{"compound": "MoW3Se7Te", "space_group": "Cm", "method": "GFN1-xTB (tight binding)", "remark": "doubtful", "electron band mass [m_0]": 0.66}
{"compound": "Zn5S3Se2", "space_group": "Cm", "method": "r2SCAN", "electron band mass [m_0]": 0.18}